Simulation summary

Crystal	Space group	Case	Method	Computed band-gap energy [eV]
BaNiCl6	R-3m	at 4 GPa	HSE	0.81
Fe2Sb3	R-3c, #167	+1.5% biaxial strain in the (0001) plane, other dimensions held	HSE	0.00